Computed values

[HSE06] Ba2LaRuO6 (P-1), Si on the Ru site, substitution level 1/4 (remark: not the ground state): calculated largest E_g near the Fermi energy = 1.114 eV, total spin moment m_s of the cell = 8 μ_B, maximum local spin moment = 1.857 μ_B
[sX-LDA] Mg2Si (P4/nmm), (100) surface plane, 6.2 Å slab: electron work function = 4.07 eV
[PBEsol] Pd5S2 (C2/c), (001) surface plane, 5.3 Å slab: γ_surf = 0.88 J/m2
[MACE-MPA-0 (machine-learned potential)] La2Rh3Au (R-3m), neutral vacancy on the Rh sublattice, 24-atom supercell, referenced to the pure elements: formation energy E_f = 1.74 eV